First-principles data

With HSE06, we obtain for Pb on the Al site (PbAl) (site 1 of 2) in Ga₃Al₂BAs₆ (space group No. 1) (on 1 of 4 sublattice sites) a calculated largest Eg near the Fermi energy of 0.441 eV and a calculated energy gap between occupied and unoccupied states of 0.000 eV.
With r2SCAN, we obtain for a (110)-oriented Ta₄MoCr surface (space group No. 123) (8.9 Å thick film) a γ_surf of 2.71 J/m².
With r2SCAN+SOC, we obtain for Zr on the Hf site (ZrHf) (next to 6 N) in Hf₂Nb₂CN₃ (space group No. 123) (on 1 of 8 sublattice sites) a substitution energy E_sub of -0.13 eV.
Calculations on a sheet of WSTe (space group Pm) (1 layer) with HSE06+D3 yield a cleavage energy of 0.35 J/m².
With r2SCAN, we obtain for a neutral Sr interstitial in SrAu3Ge (space group C2/m) (30-atom cell) (remark: doubtful: the average over energy may be far from the value at the Fermi level itself, and can even change the other way) a DOS within ~0.4 eV of EF of 0.357 states/eV per atom.
Calculations on a (010)-oriented MnPt₅ surface (space group No. 65) (11.7 Å thick film) with HSE06 yield a net magnetization of 0.96 Bohr magnetons per atom.
Calculations on SnGeO₂ (space group No. 7) with rev-vdW-DF2 yield an energy of mixing ΔE_mix (reference states: GeO and SnO, both in space group Pca21) of -10.46 meV atom⁻¹.
Calculations on the (10-11) surface of GaGeSb (space group R-3m) (14.5 Å film) with r2SCAN+D3(BJ)+SOC yield a DOS within ~0.2 eV of EF of 0.277 states/eV per atom.
Calculations on P on the O site (PO) in RbAgO₂ (space group No. 63) (on 1 of 16 sublattice sites) with HSEsol yield a calculated largest Eg near the Fermi energy of 2.141 eV, a calculated energy gap between occupied and unoccupied states of 2.141 eV, a net spin magnetic moment per cell of 1 μB and a max. atomic spin moment ms of 0.464 μB.
With HISS, we obtain for a (110)-oriented TiCoNiZn surface (space group No. 216) (6.1 Å thick film) a workfunction of 4.54 eV.
With PBEsol, we obtain for a (101̄0)-cut slab of Ti₂NiAl₃ (roughly 9 angstroms thick, using the ordered phase's crystallographic axes, outermost aluminum atoms replaced by platinum) a workfunction of 4.27 eV.
Calculations on the (101) surface of Ba2Zn (space group I4/mcm) (13.7 Å film) with PBEsol yield a workfunction of 2.49 eV.
With PBEsol, we obtain for Au₈Sb (space group No. 139) a DOS within ~0.2 eV of EF of 0.326 states/eV per atom, a shear modulus (VRH average) of 14.43 GPa, a VRH Young's modulus of 41.95 GPa, an elastic stiffness coefficient c11 of 169.4 GPa, an elastic stiffness coefficient c12 of 138.8 GPa and an elastic stiffness coefficient c13 of 148.2 GPa.
Calculations on the neutral Li vacancy (VLi) in Cs₂LiYI₆ (space group No. 225) (40-atom simulation cell, with respect to the elemental phases) with PBEsol yield a formation energy E_f of 2.92 eV.
Calculations on the (010) surface of YHOSe (space group P21/m) (13.8 Å film) with HSE06 yield an ionization energy of 5.35 eV.
With HSE06, we obtain for a (010)-cut slab of LaNi₂Zn₅ (roughly 7 angstroms thick, using the ordered phase's crystallographic axes, outermost zinc atoms replaced by mercury) a calculated energy gap of 0.00 eV.